Calculated properties

Compound; Space group; System; Theory; Remark; Result
ZrO2 (monoclinic, P21/c); -; epitaxially strained to the (111) plane of the polar phase at 0% biaxial strain, in its own lowest-energy orientation; HSE06 on r²SCAN+rVV10 geometries; "not checked against measurements; the monoclinic phase is strongly distorted"; energy relative to the polar orthorhombic Pca2_1 film 16.1 meV per formula unit
methylated a-SiO2 (SiOCH model) with 2.8 Si-CH3 and 1.4 OH per nm²; -; "reaction Ru(tmm)(CO)3 → Ru(tmm)(CO)2* + CO (Ru(tmm)(CO)3 = tricarbonyl(trimethylenemethane)ruthenium) at a full inhibitor layer of butylphosphonic acid (bound by BuPO3H2 + OH* → PC4H10O3* + H2O; 0.7 per nm²), cell footprint 1.45 nm², gas pressure set to 10 Pa"; transition-state theory on ωB97M-V//r²SCAN+rVV10; "not checked against measurements; one patch of a glass that a learned potential made; the slab may have a lower form; with estimated vibrations"; "log₁₀ of the net reaction rate per surface site (s⁻¹) at 150 °C, side reactions ignored -13.2; log₁₀ of the net reaction rate per surface site (s⁻¹) at 250 °C, side reactions ignored -10.8; log₁₀ of the net reaction rate per surface site (s⁻¹) at 350 °C, side reactions ignored -9.1"
rutile TiO2; No. 136; Se-on-O substitution; DFT (r2SCAN); -; "d_min(Se–O), q = +6 1.72 Å; off-center displacement of Se (charge state +6) 1.55 Å; d_min(Se–O), q = +4 1.74 Å; off-center displacement of Se (charge state +4) 1.49 Å; d_min(Se–Ti), q = 0 2.38 Å; off-center displacement of Se (charge state 0) 0.54 Å"
reaction Mo(Cp)* + O* → Mo* + cyclo[CH(O)CHCHCHCH]* on Mo(110); -; -; rev-vdW-DF2; "this method missed its lab check; the saddle has no imaginary mode on a rigid slab; the saddle is only one stage's, and another may be higher; a lower path, on which other bonds change too, may exist; the barrier may be far too high, as the path may not begin at the reactant's lowest pose; DFT didn't follow the whole path"; E_a relative to separately adsorbed reactants 2.26 eV
Si(100)-(2×1), with one H on each dimer atom; -; band of the bend of SiH bonded to three Si (6 modes per cell) at the reacting site before the step Si-H* + Hf(NEtMe)4 → Si-Hf(NEtMe)3* + HNEtMe, 1.2 nm² cell; r²SCAN+rVV10; -; "position of the band's lowest-lying mode in the harmonic approximation 612 1/cm; highest harmonic frequency in the band 623 1/cm"
tetragonal (P42/nmc) Hf0.5Zr0.5O2 with Co on 6.25% of the cation sites and compensating vacancies on 3.12% of the O sites; -; stress-free, one quasi-random Hf15Zr15Co2O62 cell; r²SCAN+rVV10; -; "mean Born effective charge on Co atoms 2.31 e; mean Born effective charge on Hf atoms 5.23 e; mean Born effective charge on Zr atoms 5.34 e; mean Born effective charge on O atoms -2.63 e"
amorphous 5:1:3 indium-gallium-zinc oxide; -; "In atom (bonded to 6 O; 3.89 Å from the defect) at an O vacancy (charge +2; the missing O was bonded to 1 Ga and 2 Zn; nearest metals Zn at 2.4 Å, Zn at 2.5 Å, Ga at 2.7 Å, In at 2.9 Å and Ga at 3.4 Å)"; DFT (r2SCAN); "such values missed their lab check, which had only other elements; a learned potential made the glass; the sign means little, as η is near 1"; "C_Q (e²qQ/h) of ¹¹⁵In -132 MHz; electric field gradient asymmetry parameter 0.92"
cleavage of hydrogen from surface-bound CH3CC, with CH2CC and H both staying adsorbed, on NiSi2(111) terminated by silicon; -; -; r²SCAN+rVV10//rev-vdW-DF2; the same calculation in rev-vdW-DF2 missed its lab check; activation energy from the adsorbed reactant 1.37 eV
CNC(CH2)NC(ads) → CH2CNC(ads) + CN(ads) on O-covered Ru(0001), initial O coverage 9.8 atoms nm⁻²; -; surface cell area 1.02 nm²; RPBE//rev-vdW-DF2; not checked against measurements; reaction energy with each species adsorbed separately 1.83 eV
HCl adsorbed on GaN(10-10), with one NH2 on each top Ga and one H on each top N; -; coverage 1.01 per nm², intact; RPBE-D3//r²SCAN+rVV10; "not checked against measurements; at best metastable, as a reacted form is lower in r2SCAN+rVV10"; adsorption energy, defined as E(adsorbate/surface) − E(surface) − E(free adsorbate) -0.19 eV
amorphous In-Ga-Zn oxide (In:Ga:Zn = 1:3:2); -; "Zn atom (bonded to 4 O and 1 H; to 4 O without the defect; 1.84 Å from the defect) at an O vacancy holding one H (charge +1; as H on metal; the missing O was bonded to 2 Ga and 1 Zn; nearest metals Ga at 1.7 Å, Zn at 1.9 Å, Ga at 2.1 Å, Ga at 2.9 Å and In at 3.5 Å)"; LAK on r²SCAN geometries; "such values missed their lab check; a learned potential made the glass"; nuclear quadrupole coupling constant C_Q of ⁶⁷Zn 15.8 MHz
substitutional Ni impurity at a lattice site 2.4 Å beneath the (111) surface of Al; -; -; BEEF-vdW on rescaled rev-vdW-DF2 geometries; the same calculation in rev-vdW-DF2 missed its lab check on pure metals; "substitutional incorporation energy of Ni from its ferromagnetic elemental solid, with the displaced Al placed in solid Al -0.74 eV; segregation energy relative to the equivalent site 4.7 Å below the surface (negative if this site is favored) 0.06 eV"
Ir(111)-(2×2) with 0.25 ML of O in fcc sites; -; Cl atom (bonded to Ir of the surface) of reacted Si2Cl6 (split into Cl2Si (on Ir and O), Cl3OSi (with O from the slab, on Ir) and Cl (on Ir)), coverage 0.98 × 10¹⁴ cm⁻²; RPBE ΔSCF on r²SCAN+rVV10 geometries; "its lab check passed, but had no case like this; other products may be lower"; Fermi-referenced Cl 2p3/2 XPS binding energy calibrated to a single measured peak 197.08 eV
process e⁻ + BH(OH2) → BH⁻ + H2O (DEA, gas phase); -; -; PBE0-D3(BJ)//ωB97X-D3(BJ); "not checked against measurements; a structure keeps a stray imaginary mode; the neutral has a lower form"; 0 K thermochemical threshold energy 0.09 eV
bare TiN(100); -; reaction HexSH → SH* + C6H13* (HexSH = hexanethiol), 1.16 nm² cell, gas at 10 Pa; transition-state theory on rev-vdW-DF2//r²SCAN+rVV10; "this method missed its lab check on sticking probabilities; crowded by its periodic images; the product can fall back, so it assumes a further step that takes 1 s; with estimated vibrations"; "log₁₀ of the net reaction rate per surface site (s⁻¹) at 150 °C, side reactions ignored -1.2; log₁₀ of the net reaction rate per surface site (s⁻¹) at 250 °C, side reactions ignored -1.4; log₁₀ of the net reaction rate per surface site (s⁻¹) at 350 °C, side reactions ignored -3.0; log₁₀ of the net reaction rate per surface site (s⁻¹) at 450 °C, side reactions ignored -4.6"
gas-phase reaction WHCl5 → WCl4 + HCl; -; -; PBE0-D3(BJ); not checked against measurements; "molar enthalpy of reaction, Δ_rH_m, at 298 K -18.8 kJ/mol; entropy change of the reaction at 298 K and 1 bar 149 J/(mol K)"
a free-standing (211) film of 5 cation layers cut from antipolar orthorhombic (Pbca) HfO2; -; indexed on a 10.0 × 5.2 × 5.0 Å cell, at -1.5% biaxial strain, bare; r²SCAN+rVV10; not checked against measurements; "average cation Bader charge in cation layer 1 from the surface (averaged over both surfaces) 2.63 e; average cation Bader charge in cation layer 2 from the surface (averaged over both surfaces) 2.66 e; average cation Bader charge in cation layer 3 from the surface (averaged over both surfaces) 2.66 e"
isolated neutral S–Cu diatomic system; -; for the lowest-energy unrestricted determinant found; scalar-relativistic r²SCAN; -; "net number of unpaired electrons at 0.2 Å 1; net number of unpaired electrons at 0.25 Å 1; net number of unpaired electrons at 0.3 Å 3; net number of unpaired electrons at 0.35 Å 1; net number of unpaired electrons at 0.4 Å 1; net number of unpaired electrons at 0.45 Å 1"
amorphous In-Ga-Zn oxide (In:Ga:Zn = 1:1:4); -; "O atom (bonded to 2 In, 1 Ga and 1 Zn; 3.99 Å from the defect) at an O vacancy holding one H (charge +1; as H on metal; the missing O was bonded to 1 In and 3 Zn; nearest metals Zn at 1.9 Å, Zn at 1.9 Å, Zn at 1.9 Å, In at 2.4 Å and Zn at 3.4 Å)"; DFT (r2SCAN); "not checked against measurements; a learned potential made the glass; without the cell's charged background, about 0.2 eV higher per unit of positive charge; with the core hole its sign may differ"; "initial-state O 1s core-level shift (CLS) from the mean O binding energy in the defect-free film -0.25 eV; initial-state oxygen 1s core-electron binding energy minus that of the same atom without the defect 0.03 eV"
dissociation of adsorbed CH3NH2 into adsorbed CH3 and NH2 on the Si-terminated NbSi2(10-12) surface; -; -; rev-vdW-DF2; "this method missed its lab check; the surface itself rearranges"; activation energy from the adsorbed reactant 1.66 eV
4H-SiC; No. 186; interstitial Ni, 4H structure, charge-neutral; DFT (r2SCAN); -; "Ni-C bond length (3 nearest C atoms) 1.98 Å; force constant k of the Ni–C stretch (3 nearest C atoms) 9.8 eV/Å²; interatomic distance r(Ni–C) to the 4th closest C atom 2.00 Å; Ni–C stretching force constant for the 4th nearest C atom 9.1 eV/Å²; Ni-Si bond length (3 nearest Si atoms) 2.25 Å; force constant k of the Ni–Si stretch (3 nearest Si atoms) 4.9 eV/Å²"
amorphous Ga-Zn oxide (Ga:Zn = 5:1); -; "O atom (bonded to 2 Ga and 1 Zn; 3.19 Å from the defect) at an O vacancy holding one H (charge -1; as H on metal; the missing O was bonded to 2 Ga and 1 Zn; nearest metals Ga at 1.2 Å, Ga at 1.8 Å, Zn at 2.5 Å, Ga at 3.3 Å and Ga at 3.3 Å)"; DFT (r2SCAN); "such values missed their lab check; a learned potential made the glass; metals trap two of the electrons, and in HSE06 such forms are almost never as stable as charge +1"; "oxygen-17 quadrupolar coupling C_Q 5.55 MHz; electric field gradient asymmetry parameter 0.36"
Cu; Fm-3m; in biaxial tension in (110), equal strains in the plane, free along its normal; DFT (r2SCAN); -; "volume strain ε_V at 0.8% in-plane biaxial strain 1.0 %; volume strain ε_V at 2% in-plane biaxial strain 2.5 %; volume strain ε_V at 4% in-plane biaxial strain 5.3 %; volume strain ε_V at 6% in-plane biaxial strain 8.4 %"
surface reaction TaF5_ads + Si_ads → TaF4_ads + SiF_ads on Si-terminated TaSi2(10-12); -; -; rev-vdW-DF2; this method puts whole depositions too far uphill; reaction energy with each species adsorbed separately -0.61 eV
sinoite (Si2N2O); -; Cu-on-Si substitution, charge +1, spin 2, about C1 symmetry, nucleus: Cu with 1 O at 1.78 Å and 3 N at 1.85 to 1.97 Å, part of the defect and with the most spin; DD-PBE0 on HSE06 geometries; "transition-metal guests' couplings missed their lab check; much of the isotropic part may be the PAW potential's error; the orbital term is left out, and may be large"; copper-63 isotropic hyperfine parameter -131 MHz
SiHBr3/W(110) adsorption system; -; -; rev-vdW-DF2; some starts fell apart, so it may be short-lived; "shortest adsorbate-to-substrate Br–W bond distance 2.80 Å; longest bromine-silicon bond length in the adsorbate 2.28 Å; Si–H bond length in the adsorbate 1.49 Å"
D022 HfAl3; -; Al3Ti-type structure; RPBE + Boltzmann transport; the same calculation in r2SCAN missed its lab check; "phonon-limited electrical resistivity along a at 673 K 25.4 μΩ cm; electrical resistivity due to phonon scattering at 673 K, current along c 27.5 μΩ cm; phonon-limited electrical resistivity at 673 K, averaged over directions 26.1 μΩ cm"
the gas-phase dissociation SnH(OMe) → Sn(OMe) + H; -; -; ωB97M-V//ωB97X-D3(BJ); not checked against measurements; BDE at 0 K 2.68 eV
the gas-phase dissociation SiF3I → SiF2I + F; -; -; B2GP-PLYP-D3(BJ)//ωB97X-D3(BJ); not checked against measurements; BDE at 0 K 6.66 eV
a 5-layer stack of WSe2 in AbA BcB CbC BaB AbA stacking; -; sites lettered from the bottom, anions in capitals; r²SCAN+rVV10; -; "separation of the closest atomic planes of layers 1 and 2 (numbered bottom to top) 3.280 Å; separation of the closest atomic planes of layers 2 and 3 (numbered bottom to top) 3.259 Å; separation of the closest atomic planes of layers 3 and 4 (numbered bottom to top) 3.273 Å; separation of the closest atomic planes of layers 4 and 5 (numbered bottom to top) 3.266 Å"
H loss from CH2C(CH)CH* to give CHC(CH)CH* and H* on the Si-terminated (10-11) facet of hexagonal-phase MoSi2; -; -; r²SCAN+rVV10//rev-vdW-DF2; "the same calculation in rev-vdW-DF2 missed its lab check; a much lower path may exist"; activation energy from the adsorbed reactant 0.96 eV
OH⁻-mediated In–As bond scission in the InAs model cluster In(OH)2(H2O)-AsH2 in water; -; explicit solvation by 3 extra waters, 1 molar etchant, hydrolytic mechanism; LC-ωPBE-D3(BJ)/SMD//B3LYP-D4; "this method missed its lab check; the metal has fewer neighbors than in many solids, so may react far more easily than its film; the metal may hold too few waters; ωB97M-V's barriers on metals are below measured ones"; "overall free-energy barrier ΔG‡ (25 °C, largest climb from the reactants or any earlier minimum) 107.7 kJ/mol; lg(k/s⁻¹) per bond from Eyring theory at 25 °C and c(etchant) = 1 mol/L -6.1"